Q: What does r2SCAN meta-GGA give for Ni8GaSi2 in C2/m?
A: The nearest neighbours (Ni–Si) is 2.25 Å and the nearest neighbours (Ni–Ga) is 2.37 Å.